DFT results

MS2 run on tetragonal Ti-Ni-Co-Al compound TiNiCo2Al10 [I4/mmm, No. 139] finished: density of states within about 0.4 eV of the Fermi level = 0.395 states/eV per atom
LDA run on CdI2-type ZrTe2, Mg-on-Zr substitution (Mg_Zr), 1 in every 9 substituted (remark: doubtful) finished: density of states within about 0.4 eV of the Fermi level = 0.326 states/eV per atom
rVV10 run on monoclinic GeSi5C6 [Cm, No. 8] finished: density of states within about 0.4 eV of the Fermi level = 0.087 states/eV per atom
r²SCAN run on alpha-FeMoO4 [C2/m], neutral O vacancy (site 4 of 5), 24-atom cell (remark: doubtful: the average over energy may be far from the value at the Fermi level itself, and can even change the other way) finished: density of states within about 0.4 eV of the Fermi level = 0.247 states/eV per atom
GGA-PBEsol run on tetragonal strontium palladium copper antimonide (Sr2PdCu4Sb3) [P-4m2, No. 115] finished: density of states within about 0.4 eV of the Fermi level = 0.297 states/eV per atom
r2SCAN+SOC run on tetragonal titanium tantalum germanide (Ti2TaGe) [P4/mmm, No. 123], Pb-on-Ge substitution (Pb_Ge), 1 in every 8 substituted finished: density of states within about 0.4 eV of the Fermi level = 0.769 states/eV per atom
GGA-PBEsol run on trigonal AlHf3CN [P-3m1, No. 164], Si-on-C substitution (Si_C), 1 in every 8 substituted (remark: doubtful: the average over energy may be far from the value at the Fermi level itself, and can even change the other way) finished: density of states within about 0.4 eV of the Fermi level = 0.358 states/eV per atom
HSE06 run on tetragonal iron cobalt hafnium silicide (FeCoHfSi2) [I-4m2, No. 119] finished: density of states within about 0.4 eV of the Fermi level = 0.288 states/eV per atom
HSE06 run on tetragonal Sc-V-Ga compound ScV2Ga4 [I4/mmm, No. 139] finished: density of states within about 0.4 eV of the Fermi level = 0.359 states/eV per atom
rev-vdW-DF2 run on rhombohedral scandium rhodium silicide (ScRh3Si7) [R-3c, No. 167], Zn-on-Si substitution (Zn_Si) (9-fold site), 1 in every 28 substituted finished: density of states within about 0.4 eV of the Fermi level = 0.151 states/eV per atom
r2SCAN+SOC run on BaMg9Al3 [P-1] finished: density of states within about 0.4 eV of the Fermi level = 0.374 states/eV per atom
vdW-DF-C09 run on tetragonal barium titanium rhodium phosphide (BaTiRhP2) [I-4m2, No. 119], neutral antisite Ti on the Rh sublattice (Ti_Rh), 25-atom simulation cell (remark: doubtful: the average over energy may be far from the value at the Fermi level itself, and can even change the other way) finished: density of states within about 0.4 eV of the Fermi level = 0.492 states/eV per atom
GGA-PBEsol run on rhombohedral Ba-Sr-Pd-Al compound BaSrPdAl [R3m, No. 160], neutral antisite Al on the Pd sublattice (Al_Pd), 28-atom simulation cell finished: density of states within about 0.4 eV of the Fermi level = 0.902 states/eV per atom
r²SCAN run on tetragonal Ta-Nb-Ru compound Ta2Nb2Ru [I4/mmm, No. 139], Sc-on-Ta substitution (Sc_Ta), 1 in every 10 substituted finished: density of states within about 0.4 eV of the Fermi level = 0.669 states/eV per atom
LDA run on rhombohedral calcium platinum silicide (Ca2PtSi) [R3m, No. 160], Ir-on-Pt substitution (Ir_Pt), 1 in every 7 substituted finished: density of states within about 0.4 eV of the Fermi level = 0.679 states/eV per atom
GGA-PBEsol run on GdMn4Cu3O12 [Im-3], neutral Mn-on-Cu antisite, 40-atom cell finished: density of states within about 0.4 eV of the Fermi level = 0.371 states/eV per atom, spin polarisation near the Fermi level = 11.17 %, net spin moment of the cell = 37.39 μB, largest spin moment on one atom = 6.910 μB
GGA-PBEsol run on rhombohedral CuGeAsS [R3m, No. 160] finished: density of states within about 0.4 eV of the Fermi level = 0.120 states/eV per atom
HSE06 run on Ta3Mo5 [P4/mmm], neutral Mo vacancy (next to 2 Mo and 6 Ta), 32-atom cell finished: density of states within about 0.4 eV of the Fermi level = 0.574 states/eV per atom
HSE06 run on trigonal strontium indium aluminum germanide (SrInAlGe2) [P3m1, No. 156] finished: density of states within about 0.4 eV of the Fermi level = 0.086 states/eV per atom
TM run on rhombohedral Hf-Nb-Mo compound Hf2NbMo3 [R-3m, No. 166] finished: density of states within about 0.4 eV of the Fermi level = 0.724 states/eV per atom
r2SCAN+rVV10 run on orthorhombic indium gold antimonide (InAu2Sb) [Pmmn, No. 59], Pb-on-In substitution (Pb_In), 12.5% Pb doping finished: density of states within about 0.4 eV of the Fermi level = 0.364 states/eV per atom
r²SCAN run on cubic Ta-W-Mo compound TaW2Mo [Fm-3m, No. 225] finished: density of states within about 0.4 eV of the Fermi level = 0.417 states/eV per atom
HSE06 run on Zr6RuIn2 [P-62m] finished: density of states within about 0.4 eV of the Fermi level = 0.839 states/eV per atom, shear modulus (Hill average) = 41.39 GPa, Young's modulus (Hill average) = 109.7 GPa, elastic constant C11 = 153.7 GPa, elastic constant C12 = 94.57 GPa, elastic constant C13 = 69.73 GPa
HSE06 run on hexagonal platinum telluride (PtTe) [P63/mmc, No. 194] finished: density of states within about 0.4 eV of the Fermi level = 0.455 states/eV per atom